First-principles data

Task: estimate the r2SCAN+rVV10 result for an S atom (in C6H13S; bonded to C, and to Zr of the surface; accepting an H bond from O) of reacted HexSH (split into C6H13S (on Zr) and H (on O)) on hydroxylated monoclinic ZrO2(-111), with 4.5 bridging OH per nm² (coverage 0.75 per nm²) (remark: other products may be lower).
Answer: sulfur–carbon bond length 1.83 angstrom, bond length between adsorbate S and surface Zr 2.66 angstrom, H···A contact length of the accepted hydrogen bond (D = O) 1.95 angstrom and Δz above the uppermost heavy atom of the adsorbate-free surface 1.3 angstrom